Simulation summary

With rSCAN, we obtain for Ta₂WPtSe₈ (P3m1, #156) an electronic density of states near the Fermi level (within about 0.4 eV) of 0.500 states/eV per atom. With DFT-r2SCAN, we obtain for In₄BiN₃ (P-43m, #215) an electronic density of states near the Fermi level (within about 0.4 eV) of 0.416 states/eV per atom, a VRH shear modulus G of 20.94 GPa, a Hill-averaged Young's modulus of 58.36 GPa, a frequency of the highest optical mode at Γ in the computed cell of 410.0 cm-1, an InN–InBi mixing energy (F-43m endmembers as reference) of 404.1 meV atom⁻¹ and a Poisson's ratio (Hill) of 0.393. Calculations on Mg₃ZrTi₂Pd₆ (Immm, #71) with rev-vdW-DF2 yield an electronic density of states near the Fermi level (within about 0.4 eV) of 0.801 states/eV per atom. With DFT-PBEsol, we obtain for AlB2-type HfB2 (P6/mmm) an electronic density of states near the Fermi level (within about 0.4 eV) of 0.095 states/eV per atom, a direction-averaged Drude plasma frequency of 4.671 eV, an ωp (basal plane) of 4.752 eV, an intraband plasma energy for polarisation parallel to the c axis of 4.504 eV, a direction-averaged ρλ of 22.10 10⁻¹⁶ Ω m² and a ρλ figure of merit for basal-plane transport of 21.30 10⁻¹⁶ Ω m². With DFT-HSE06, we obtain for Fe₄SiGe₃ (Im-3m, #229) (remark: doubtful) an electronic density of states near the Fermi level (within about 0.4 eV) of 0.111 states/eV per atom. Calculations on In₆AsPS₄ (C2/m, #12) with DFT-HSE06 yield an electronic density of states near the Fermi level (within about 0.4 eV) of 0.158 states/eV per atom. With HSE12s, we obtain for RhPdO₂ delafossite an electronic density of states near the Fermi level (within about 0.4 eV) of 0.092 states/eV per atom. Calculations on Zn₃Y₂Mn (P4/mmm, #123) with DFT-r2SCAN yield an electronic density of states near the Fermi level (within about 0.4 eV) of 0.617 states/eV per atom, a spin polarization near the Fermi level of -17.87 %, a frequency of the highest optical mode at Γ in the computed cell of 187.7 cm-1 and a largest on-site spin moment of 4.120 Bohr magnetons. Calculations on Ti4MoWAl6 (C2/m) with r²SCAN+D3(BJ)-ATM yield an electronic density of states near the Fermi level (within about 0.4 eV) of 0.575 states/eV per atom. Calculations on HfPd₂Au (Fmmm, #69) with DFT-PBEsol yield an electronic density of states near the Fermi level (within about 0.4 eV) of 0.295 states/eV per atom. Calculations on HfTiTa2Ge2 (P4mm) with DFT-HSE06 yield an electronic density of states near the Fermi level (within about 0.4 eV) of 0.359 states/eV per atom and a frequency of the highest optical mode at Γ in the computed cell of 264.2 cm-1. With DFT-PBEsol, we obtain for TaV2C3 (P4/nmm) (on the lattice of TaNb2C3) an electronic density of states near the Fermi level (within about 0.4 eV) of 0.627 states/eV per atom. With DFT-r2SCAN, we obtain for Cu3Ni3Sn2 (Fmmm) an electronic density of states near the Fermi level (within about 0.4 eV) of 0.498 states/eV per atom and a frequency of the highest optical mode at Γ in the computed cell of 248.0 cm-1. With DFT-HSE06, we obtain for CaLaMg₄As₄ (C2/m, #12) an electronic density of states near the Fermi level (within about 0.4 eV) of 0.210 states/eV per atom. With DFT (LDA), we obtain for TaMoB₂ (C2, #5) an electronic density of states near the Fermi level (within about 0.4 eV) of 0.342 states/eV per atom. With DFT-HSE06, we obtain for Ta2Nb4C3N3 (P3m1) an electronic density of states near the Fermi level (within about 0.4 eV) of 0.316 states/eV per atom. Calculations on TiPd₄ (I4/m, #87) with DFT (LDA) yield an electronic density of states near the Fermi level (within about 0.4 eV) of 0.904 states/eV per atom. With optB88-vdW, we obtain for Ga3AlNSbAs2 (Pm) an electronic density of states near the Fermi level (within about 0.4 eV) of 0.107 states/eV per atom. Calculations on TiWGe₂Si₂ (F222, #22) with HSE03 yield an electronic density of states near the Fermi level (within about 0.4 eV) of 0.254 states/eV per atom. With DFT-PBEsol, we obtain for Ba₈Ge₂AsP (I4/mmm, #139) an electronic density of states near the Fermi level (within about 0.4 eV) of 0.636 states/eV per atom, a VRH shear modulus G of 9.89 GPa, a Hill-averaged Young's modulus of 26.41 GPa, a frequency of the highest optical mode at Γ in the computed cell of 175.9 cm-1, a Ba₄GeP–Ba₄GeAs mixing energy (P4/mmm endmembers as reference) of 0.323 meV atom⁻¹ and a Poisson's ratio (Hill) of 0.335. With HISS, we obtain for La₄Pt₂CuAg₅ (Fmm2, #42) an electronic density of states near the Fermi level (within about 0.4 eV) of 0.545 states/eV per atom. With optB88-vdW, we obtain for YOs2Si2 (I4/mmm) an electronic density of states near the Fermi level (within about 0.4 eV) of 0.558 states/eV per atom. Calculations on WAuSe4 (P2/m) with HSE03 yield an electronic density of states near the Fermi level (within about 0.4 eV) of 0.351 states/eV per atom. Calculations on Nb2V3Al (R-3m) with DFT-HSE06 yield an electronic density of states near the Fermi level (within about 0.4 eV) of 0.808 states/eV per atom.